Simulation summary

Task: estimate the DFT-r2SCAN result for H_i near the o-Hf0.5Zr0.5O2(100)/a-Al2O3 interface (site in a-Al2O3 at 5.4 Å from interface no. 2, bound to 1 O in the +1 state and to 2 Al in the -1 state) (remark: one site in one model; its depth differs with its charge; the same calculation in HSE06 missed its lab check).
Answer: trap energy above the o-Hf0.5Zr0.5O2 valence band maximum, +1/-1 transition 3.12 eV

Task: estimate the r2SCAN+rVV10 result for monoclinic P21/c HfO2 co-doped with Y (3.12%) and P (3.12%) on the cation sublattice (zero pressure, one Hf30YPO64 SQS).
Answer: orientationally averaged static dielectric constant, clamped cell 17.0, lowest eigenvalue of the clamped static dielectric tensor 14.6, intermediate principal value of the clamped static dielectric tensor 17.4 and maximum principal value of the clamped static dielectric tensor (constant strain) 19.1

Task: estimate the r2SCAN+rVV10 result for the reaction B2H6(g) → BH3* + BH3* (dissociative adsorption; the two halves go to opposite ends of two neighbouring dimers) at whichever two nearby dimer atoms give the lowest path (bare Si and bare Si) on 2×1-reconstructed clean Si(001) (2.36 nm² surface cell) (remark: not checked against measurements).
Answer: energy of reaction, from isolated reactants to product -1.37 eV

Q: What does PBEsol ΔSCF on r2SCAN+rVV10 geometries give for a C atom (in C12H28HfO4; bonded to 3 H and C; one of 8 alike) of reacted Hf(OiPr)4 (split into C9H21HfO3 (on O) and C3H7O (on Si)) on am-SiO2 with a surface concentration of 4.1 Si-CH3 moieties per nm² (coverage = 0.34/nm2) (remark: not checked against measurements; one small patch, and a learned potential made the glass; other products may be lower)?
A: The core-level C 1s binding-energy shift (relative to C bonded to 3 H and C in gaseous Hf(OiPr)4) is -0.27 eV.

Task: estimate the DFT-r2SCAN result for an oxygen self-interstitial paired with a silicon substitutional on indium in bixbyite diindium trioxide (charge +1, C1 symmetry, local vibrational mode: the highest of 5 found about its light atoms, mainly a stretch of O-O) (remark: its lab check passed, but had no case like this).
Answer: Δω_harm (²⁸Si→³⁰Si at defect Si) -1.7 cm-1, isotopic shift in harmonic frequency when the defect's ¹⁶O is replaced by ¹⁸O -30.7 cm-1 and ν_harm(¹⁸O) − ν_harm(¹⁶O) for substitution of one oxygen atom 1.47 Å from the O of the defect -17.2 cm-1

Task: estimate the r2SCAN+rVV10//rev-vdW-DF2 result for the reaction Ru(CO)2* → Ru(CO)* + CO* on Ru/Si-terminated CsCl-type RuSi(110) precovered with 8.2 SiCl per nm² (0.97 nm² cell) (remark: the same calculation in rev-vdW-DF2 missed its lab check on clean surfaces' barriers; the layer has a lower arrangement that the search missed; the barrier may be too high, as the path starts above the reactants' lowest state; the surface itself rearranges; the layer rearranges into a higher form than its reference, and a lower one may exist; the search may have missed a lower arrangement of the layer; the layer is metastable; no saddle was found on the path).
Answer: E_top − E_top(clean surface) for the proposed reaction path, both vs. gas phase 0.75 eV

Task: estimate the r2SCAN+rVV10 result for pyridine adsorbed on bare zinc-blende ZnS(110) (non-dissociative adsorption, θ = 0.82 nm⁻²).
Answer: deformation energy of the surface 0.26 eV, energy cost of distorting the adsorbate from its free geometry to its adsorbed geometry 0.02 eV, interaction energy (E_int) of the distorted fragments, adsorbate and surface -1.60 eV and nonlocal vdW term of the adsorption energy -0.30 eV

Task: estimate the r2SCAN ΔSCF on r2SCAN+rVV10 geometries result for an O atom (bonded to H and C; accepting an H bond from O, donating an H bond to O) of intact adsorbed hexafluoroacetylacetone (enol) on hydroxylated m-HfO2(-111) termination (per nm²: 2.3 terminal OH, 2.3 μ-OH, 2.3 H2O) (coverage = 0.76/nm2) (remark: its lab check passed, but had no case like this; at best metastable, as a reacted form is lower; a bond of the surface opens).
Answer: BE(O 1s) relative to E_vac of the surface prior to adsorption (single-line experimental calibration) 537.59 eV, EB(O 1s) − EB(substrate O 1s) 2.85 eV, initial-state component of the O 1s binding energy shift with respect to the substrate line 1.40 eV and O 1s core-level shift from the substrate line (final-state part only) 1.45 eV